Q: What does r2SCAN give for a neutral Ga vacancy (site 3 of 3) in Ga5N2As3 [C2] (30-atom cell)?
A: The calculated widest gap in the density of states around E_F is 0.233 eV and the calculated HOMO-LUMO gap is 0.000 eV.

Q: What does PBEsol give for the (100) surface of Cs2AuH5 [I4mm] (15.5 Å film)?
A: The electron affinity (EA) is 1.85 eV.